DFT results

compound & symmetry & theory & remark & ω_max(Γ) [cm⁻¹] \\
\hline
RuRhTe4 & P21/c & DFT-PBEsol & without LO-TO splitting & 226 \\